Simulation summary

r²SCAN run on an As dangling bond (backed by one As, one Ga and one In) with added OH near the interface of Al2O3 on As-terminated In0.5Ga0.5As(001), 0.9 Å into the In0.5Ga0.5As from interface 1, the upper As-terminated (001) face of In0.5Ga0.5As against Al2O3 (remark: one site in one model; the site was built around H, so may be tight; a lower structure may be missing; the passivant doesn't stay bonded at the defect; the defect moves or rebonds away from this site; not checked against measurements) finished: passivation reaction energy (negative if exothermic) exchanging atoms with O2 molecules and H2 molecules (Fermi level at mid-gap of In0.5Ga0.5As) = -3.49 eV, passivation reaction energy (negative if exothermic) from H2O, releasing 1/2 H2 (Fermi level at mid-gap of In0.5Ga0.5As) = -1.00 eV